Calculated properties

clean (110) surface of molybdenum, surface Mo atom (bonded to 10 Mo, and to C and O of the adsorbate; 0.1 Å above the adsorbate-free surface's top heavy atom; one of 6 alike) beside the adsorbed product of the step W(CO)5* → W(CO)4* + CO* (earlier: W(CO)6 dissociates at its bond to CO), coverage 0.89 per nm² by RPBE ΔSCF on r2SCAN+rVV10 geometries (remark: its lab check passed, but had no case like this; the product may have lower forms) -> Mo 3d5/2 XPS peak position on a Fermi-referenced binding-energy scale calibrated with one measured line 227.79 eV, Mo 3d5/2 binding energy shift relative to the substrate peak -0.11 eV